Calculated properties

Crystal & Case & Theory & Remark & Result \\
\hline
bare wurtzite ZnO(10-10) & ordered monolayer of the phosphonic acid C6H7O3P (R-PO(OH)2 → RPO3H* + H*, R = phenyl, H* on a surface anion) & r2SCAN+rVV10 on rev-vdW-DF2 geometries & this kind of calculation missed its lab check; at one density or more, protons moved, so the layer isn't quite the equation's product & surface density that minimises the energy per adsorbed molecule (2.39, 2.98 and 3.98 compared) 2.39 molecules/nm² \\
unmodified platinum (111) & ordered monolayer of the sulfonic acid C4H10O3S (R-SO3H → RSO3* + ½ H2, R = butyl) & r2SCAN+rVV10 on rev-vdW-DF2 geometries & this kind of calculation missed its lab check; at one density or more, includes a rearrangement of the surface & surface density that minimises the energy per adsorbed molecule (3.75, 4.28 and 5 compared) 4.28 molecules/nm² \\
bare MgO(100) & ordered monolayer of the alcohol C10H5F17O (R-OH → RO* + H*, R = 1H,1H,2H,2H-perfluorodecyl, H* on a surface anion) & r2SCAN+rVV10 on rev-vdW-DF2 geometries & this kind of calculation missed its lab check; at one density or more, protons moved, so the layer isn't quite the equation's product & surface density that minimises the energy per adsorbed molecule (2.84, 3.25 and 3.79 compared) 3.25 molecules/nm² \\
bare rutile SnO2(110) & ordered monolayer of the thiol C6H5F9S (R-SH → RS* + H*, R = 1H,1H,2H,2H-perfluorohexyl, H* on a surface anion) & r2SCAN+rVV10 on rev-vdW-DF2 geometries & this kind of calculation missed its lab check; sensitive to the slab's thickness & surface density that minimises the energy per adsorbed molecule (1.86, 2.33 and 3.11 compared) 1.86 molecules/nm² \\
unmodified aluminum (111) & ordered monolayer of the carboxylic acid C19H38O2 (R-COOH → RCOO* + ½ H2, R = octadecyl) & BEEF-vdW on rev-vdW-DF2 geometries & this kind of calculation missed its lab check & surface density that minimises the energy per adsorbed molecule (3.63, 4.15 and 4.84 compared) 3.63 molecules/nm² \\
unmodified niobium (110) & ordered monolayer of the thiol C18H38S (R-SH → RS* + ½ H2, R = octadecyl) & r2SCAN+rVV10 on rev-vdW-DF2 geometries & this kind of calculation missed its lab check & surface density that minimises the energy per adsorbed molecule (3.72, 4.34 and 5.21 compared) 4.34 molecules/nm² \\
uncoated rutile-phase TiO2(110) & ordered monolayer of the thiol C2H6S (R-SH → RS* + H*, R = ethyl, H* on a surface anion) & optB88-vdW on rev-vdW-DF2 geometries & this kind of calculation missed its lab check; sensitive to the slab's thickness; at one density or more, not every molecule is bonded to the surface; at one density or more, protons moved, so the layer isn't quite the equation's product & surface density that minimises the energy per adsorbed molecule (2.61, 3.49 and 5.23 compared) 2.61 molecules/nm² \\
unmodified tantalum (110) & ordered monolayer of the carboxylic acid C7H6O2 (R-COOH → RCOO* + ½ H2, R = phenyl) & BEEF-vdW on rev-vdW-DF2 geometries & this kind of calculation missed its lab check; at one density or more, a carboxylate has bent over, and binds through its carbon too & surface density that minimises the energy per adsorbed molecule (3.72, 4.35 and 5.21 compared) 3.72 molecules/nm² \\
uncoated rutile-phase GeO2(110) & ordered monolayer of the carboxylic acid C13H26O2 (R-COOH → RCOO* + H*, R = dodecyl, H* on a surface anion) & BEEF-vdW on rev-vdW-DF2 geometries & this kind of calculation missed its lab check; sensitive to the slab's thickness; at one density or more, protons moved, so the layer isn't quite the equation's product & surface density that minimises the energy per adsorbed molecule (2.8, 3.74 and 4.2 compared) 3.74 molecules/nm² \\
unmodified gold (111) & ordered monolayer of the thiol C11H22S (R-SH → RS* + ½ H2, R = undec-10-enyl) & rev-vdW-DF2 & this kind of calculation missed its lab check; without the metal adatoms that real thiolates bind; without the herringbone reconstruction & surface density that minimises the energy per adsorbed molecule (3.92, 4.58 and 5.49 compared) 4.58 molecules/nm² \\
unmodified molybdenum (110) & ordered monolayer of the alcohol C4H10O (R-OH → RO* + ½ H2, R = butyl) & r2SCAN+rVV10 on rev-vdW-DF2 geometries & this kind of calculation missed its lab check & surface density that minimises the energy per adsorbed molecule (3.58, 4.09 and 4.77 compared) 3.58 molecules/nm² \\
unmodified silver (111) & ordered monolayer of the phosphonic acid C6H6F9O3P (R-PO(OH)2 → RPO3H* + ½ H2, R = 1H,1H,2H,2H-perfluorohexyl) & BEEF-vdW on rev-vdW-DF2 geometries & this kind of calculation missed its lab check & surface density that minimises the energy per adsorbed molecule (2.32, 2.78 and 3.47 compared) 2.78 molecules/nm² \\
clean β-Ga2O3(010) & ordered monolayer of the sulfonic acid C6H6O3S (R-SO3H → RSO3* + H*, R = phenyl, H* on a surface anion) & rev-vdW-DF2 & this kind of calculation missed its lab check & surface density that minimises the energy per adsorbed molecule (1.46, 2.91 and 4.37 compared) 1.46 molecules/nm² \\
unmodified nickel (111) & ordered monolayer of the phosphonic acid C6H7O3P (R-PO(OH)2 → RPO3* + H2, R = phenyl) & rev-vdW-DF2 & this kind of calculation missed its lab check & surface density that minimises the energy per adsorbed molecule (3.21, 3.85 and 4.81 compared) 3.85 molecules/nm² \\
uncoated θ-TaN(0001) whose outermost layer is Ta & ordered monolayer of the amine C8H19N (R-NH2 → RNH2*, R = octyl) & BEEF-vdW on rev-vdW-DF2 geometries & this kind of calculation missed its lab check & surface density that minimises the energy per adsorbed molecule (3.84, 4.48 and 5.38 compared) 4.48 molecules/nm² \\
(001) face of bare monoclinic ZrO2 & ordered monolayer of the alcohol C4H10O (R-OH → RO* + H*, R = butyl, H* on a surface anion) & optB88-vdW on rev-vdW-DF2 geometries & this kind of calculation missed its lab check & surface coverage giving the lowest energy per molecule, out of 2.48 and 3.73 2.48 molecules/nm² \\